- TaAu₃Te₄ in P4̄3m: r2SCAN with spin–orbit coupling valence split off energy 0.25 eV, valence spin splitting 1 meV, conduction spin splitting 0.00 meV
- Mg₄B₆O₁₂Se in I4̄3m: r2SCAN with spin–orbit coupling valence split off energy 0.22 eV, valence spin splitting 0.00 meV, conduction spin splitting 0.00 meV
- Bi2Pd2O7 in Fd-3m: r2SCAN with spin–orbit coupling valence split off energy 0.11 eV, valence spin splitting 0.00 meV, valence spin splitting coefficient α 0.00 eV Å, conduction spin splitting 0.00 meV, conduction spin splitting coefficient α 0.00 eV Å
- cubic cadmium selenide in F4̄3m: r2SCAN with spin–orbit coupling valence split off energy 0.35 eV, valence spin splitting 1 meV, conduction spin splitting 0.00 meV